At the DFT-r2SCAN level, a (11-20)-oriented SnGaZr4C2 surface [P-6m2, #187] (slab thickness = 6.6 Å) shows an electronic density of states near the Fermi level (within about 0.2 eV) of 0.634 states/eV per atom.

At the PET-MAD-S 1.6 (machine-learned potential) level, PdAsN [P213, #198] shows a mean atomic volume of 13.6 Å³ per atom.

At the HSE06+D3(BJ) level, an ultrathin sheet of In2Te3 [P1, #1] (2-layer slab) (remark: doubtful) shows an EA of 4.99 eV.

At the MACE-MPA-0+D3(BJ) (machine-learned potential) level, Bi2TaNbO8 [P2] shows a mean atomic volume of 13.5 Å³ per atom.

At the DFT (LDA) level, a (11-20)-oriented ScNa2O6I surface [R-3, #148] (slab thickness = 11.0 Å) shows a calculated Eg (direct) of 0.972 eV.

According to DFT (LDA), the (001) surface of Sc2TiNbGe2 [P-4m2] (22.0 Å film) has a WF of 3.15 eV.

At the GAM level, a (311)-oriented Cu3Ge surface [Pm-3m, #221] (slab thickness = 4.4 Å) shows a WF of 4.22 eV. As measured, Cu3Ge (ε1 (orthorhombic), Pmmn) has a work function of 4.47 eV (film, epitaxial on c-plane sapphire, twinned, average over surface, KPFM).

At the PBEsol+DMFT level, the (001) surface of Hf2CoNi6 [C2/m] (5.9 Å film) shows a largest lasting magnetic moment of any d shell in the paramagnetic regime of 0.506 μ_B, a largest instantaneous d-shell magnetic moment of 1.484 μ_B and a quasiparticle mass enhancement of 1.677.

According to DSH, VMg5O6 [C2/m, #12] has a calculated widest DOS gap near the Fermi level EF of 4.978 eV, a calculated energy of the lowest unoccupied state relative to the highest occupied state of 4.978 eV and a largest local spin magnetic moment μ_spin of 2.452 μ_B.

At the WC level, the (110) surface of MnRhSb [F-43m] (4.2 Å film) shows a WF of 4.33 eV.

At the DFT (LDA) level, an ultrathin sheet of ZrS2 [R-3m, #166] (layer number N = 1) shows a ΔHf of -1.66 eV atom⁻¹.

According to rVV10, a Zn substitutional on S (3-fold site) in Sb2AsS2 [C2/m, #12] (dopant: Zn, 25%) has an electronic density of states near the Fermi level (within about 0.4 eV) of 0.094 states/eV per atom.

According to DFT-HSE06, In8AlAs9 [Cm, #8] (two dopants in close proximity) has a d_min(Al–Al) of 4.210 Å.

At the SevenNet-0 (machine-learned potential) level, Pd5Yb [P6/mmm, #191] shows a ΔHf of -0.44 eV atom⁻¹.

According to DFT-r2SCAN, a neutral Hf-on-Ir antisite in HfZrMoIr [F-43m] (32-atom cell) has an electronic density of states near the Fermi level (within about 0.4 eV) of 0.612 states/eV per atom.

According to DFT-r2SCAN, a neutral Si vacancy defect (site 4 of 8) in GeSi4C2 [Cm, #8] (42-atom supercell) has an electronic density of states near the Fermi level (within about 0.4 eV) of 0.154 states/eV per atom.